Simulation summary

CuZn2Te2I (space group P3m1)
functional: r²SCAN
net magnetic moment: 0.00 μB/atom

CoNi3 (space group P-6m2)
functional: r²SCAN
net magnetic moment: 1.01 μB/atom
measured: CoNi3 (Fm-3m): saturation moment per atom 0.9 μB (extrapolated to 0 K and infinite field, magnetic induction)

Y2NiIr (space group Fm-3m)
functional: r²SCAN
net magnetic moment: 0.00 μB/atom

Ti3W2MoC6 (space group R-3m)
functional: r²SCAN
net magnetic moment: 0.00 μB/atom